{"compound": "Ni3Cs2S4", "space_group": "#194", "system": "Se_S (site 1 of 2), sublattice concentration 1/16", "method": "HSE06", "computed widest gap near the Fermi level [eV]": 2.248, "computed gap between filled and empty levels [eV]": 2.248}
{"compound": "ordered Sn0.2Ge0.8 (110) surface", "space_group": "#88", "system": "9.8 Å thick hydrogen-passivated film", "method": "LDA", "remark": "doubtful: it includes the strain energy of another functional's geometry", "surface energy relative to the bulk and H2 molecules [J/m²]": 0.234}